DFT results

With PBE0@PBE, we obtain for AlBN2 in Pmmn, #59 (6 GPa) a calculated smallest direct gap of 5.787 eV.